First-principles data

Formula & Space group & System & Functional & Remark & Result \\
\hline
HfSiO4 & I41/amd & B on Si's site next to Ti on Hf's site, charge -1 & r²SCAN & such values missed their lab check & ΔEB(O 1s) relative to the perfect crystal (initial state, mean of 2 atoms 1.2 Å from the defect centre) -0.28 eV; ΔEB(O 1s) relative to the perfect crystal (initial state, mean of 2 atoms 2.4 Å from the defect centre) -0.18 eV; ΔEB(O 1s) relative to the perfect crystal (initial state, mean of 2 atoms 2.6 Å from the defect centre) -0.73 eV; ΔEB(O 1s) relative to the perfect crystal (initial state, mean of 2 atoms 2.8 Å from the defect centre) -0.12 eV; ΔEB(O 1s) relative to the perfect crystal (initial state, mean of 2 atoms 3.9 Å from the defect centre) -0.83 eV; ΔEB(O 1s) relative to the perfect crystal (initial state, mean of 2 atoms 4.4 Å from the defect centre) -0.28 eV \\
hexagonal La₂O₃ & P3̄m1 & Y–N complex (Y_La–N_O), -1 charge state, on the 6-fold coordinated O site (O–La = 2.73 Å) & r²SCAN & such values missed their lab check & ΔEB(O 1s) relative to the perfect crystal (initial state, mean of 2 atoms 2.4 Å from the defect centre) -0.17 eV; ΔEB(O 1s) relative to the perfect crystal (initial state, mean of 2 atoms 3.1 Å from the defect centre) -0.14 eV; ΔEB(O 1s) relative to the perfect crystal (initial state, mean of 2 atoms 3.3 Å from the defect centre) -0.18 eV; initial-state O 1s BE shift vs. pristine bulk (one atom, 3.5 Å from defect center) -0.17 eV; initial-state O 1s BE shift vs. pristine bulk (one atom, 3.7 Å from defect center) -0.14 eV; initial-state O 1s BE shift vs. pristine bulk (one atom, 4.3 Å from defect center) -0.16 eV \\
monoclinic HfO₂ & - & W–Sn complex (W_Hf–Sn_Hf), in the q = +2 charge state & r²SCAN & such values missed their lab check & O 1s BE(defective) − BE(pristine), initial state only, single atom, higher-valued of 2 kinds of site at 3.0 Å from the defect centre 1.29 eV; initial-state O 1s BE shift vs. pristine bulk (one atom, 3.1 Å from defect center) 0.79 eV; initial-state O 1s BE shift vs. pristine bulk (one atom, 3.2 Å from defect center) 0.43 eV; initial-state O 1s BE shift vs. pristine bulk (one atom, 3.7 Å from defect center) 1.19 eV; initial-state O 1s BE shift vs. pristine bulk (one atom, 3.8 Å from defect center) 0.46 eV \\
HfZrO₄ & Pc & Ga–Al complex (Ga_Hf–Al_Hf), -2 charge state, polar o-phase, Hf and Zr ordered on alternate (001) planes & r²SCAN & such values missed their lab check & initial-state O 1s BE shift vs. pristine bulk (one atom, 3.8 Å from defect center) -0.37 eV \\
monoclinic ZrO₂ & - & Sc–Nb complex (Sc_Zr–Nb_Zr), in the q = 0 charge state & r²SCAN & such values missed their lab check & initial-state O 1s BE shift vs. pristine bulk (one atom, 0.6 Å from defect center) 0.60 eV; initial-state O 1s BE shift vs. pristine bulk (one atom, 2.3 Å from defect center) 0.31 eV; initial-state O 1s BE shift vs. pristine bulk (one atom, 2.4 Å from defect center) -0.22 eV; initial-state O 1s BE shift vs. pristine bulk (one atom, 2.5 Å from defect center) 0.42 eV; initial-state O 1s BE shift vs. pristine bulk (one atom, 2.8 Å from defect center) -0.28 eV; ΔEB(O 1s) relative to the perfect crystal (initial state, mean of 2 atoms 2.9 Å from the defect centre) -0.15 eV \\
zircon-type ZrSiO₄ & - & vacancy–F complex (V_Zr–F_O), in the q = -3 charge state & r²SCAN & such values missed their lab check & initial-state O 1s BE shift vs. pristine bulk (one atom, 2.4 Å from defect center) -1.49 eV; initial-state O 1s core-level binding energy shift relative to the pristine crystal, averaged over 2 atoms at 2.5 Å from the defect center (lower value of 2 inequivalent site types at that distance) -2.02 eV; initial-state O 1s core-level binding energy shift relative to the pristine crystal, averaged over 2 atoms at 2.5 Å from the defect center (higher value of 2 inequivalent site types at that distance) -1.77 eV; initial-state O 1s BE shift vs. pristine bulk (one atom, 3.2 Å from defect center) -2.04 eV; ΔEB(O 1s) relative to the perfect crystal (initial state, mean of 2 atoms 3.3 Å from the defect centre) -0.55 eV; initial-state O 1s BE shift vs. pristine bulk (one atom, 3.4 Å from defect center) -1.78 eV \\
α-Al₂O₃ & R3̄c & Hf–C complex (Hf_Al–C_O), in the q = +1 charge state & r²SCAN & such values missed their lab check & initial-state O 1s BE shift vs. pristine bulk (one atom, 4.6 Å from defect center) 0.56 eV; initial-state O 1s BE shift vs. pristine bulk (one atom, 5.4 Å from defect center) 0.56 eV \\
rhombohedral LaAlO₃ & - & Ni on the Al site, in the q = +1 charge state & r²SCAN & such values missed their lab check & ΔEB(O 1s) relative to the perfect crystal (initial state, mean of 6 atoms 1.9 Å from the defect centre) 0.88 eV \\
cubic Y2O3 & Ia-3 & N on O's site next to Si on Y's site, charge 0, on the Y site with 6 O at 2.25 to 2.33 Å & r²SCAN & such values missed their lab check & initial-state O 1s BE shift vs. pristine bulk (one atom, 3.9 Å from defect center) 0.03 eV; initial-state O 1s BE shift vs. pristine bulk (one atom, 5.0 Å from defect center) -0.26 eV \\
beta-Ga₂O₃ & C2/m & Ga–Ca complex (Gaᵢ–Ca_Ga), q = +2, 4-fold and 6-fold coordinated Ga sites, host Ga–O bond lengths 1.84–1.87 Å and 1.94–2.07 Å, respectively & r²SCAN & such values missed their lab check & initial-state O 1s BE shift vs. pristine bulk (one atom, 3.4 Å from defect center) 1.17 eV; initial-state O 1s BE shift vs. pristine bulk (one atom, 4.1 Å from defect center) 0.83 eV; initial-state O 1s BE shift vs. pristine bulk (one atom, 4.4 Å from defect center) -0.53 eV \\
quartz (SiO₂) & P3₂21 & K–C complex (Kᵢ–C_O), in the q = -1 charge state & r²SCAN & such values missed their lab check & initial-state O 1s BE shift vs. pristine bulk (one atom, 1.5 Å from defect center) -0.92 eV; initial-state ΔEB(O 1s), defective minus perfect crystal, for a single atom 1.9 Å from the defect centre (lower signed value of 2 site types there) -1.02 eV; O 1s BE(defective) − BE(pristine), initial state only, single atom, higher-valued of 2 kinds of site at 1.9 Å from the defect centre -0.87 eV; initial-state O 1s BE shift vs. pristine bulk (one atom, 2.5 Å from defect center) -2.38 eV; initial-state O 1s BE shift vs. pristine bulk (one atom, 3.6 Å from defect center) -0.58 eV; initial-state O 1s BE shift vs. pristine bulk (one atom, 3.7 Å from defect center) -1.70 eV \\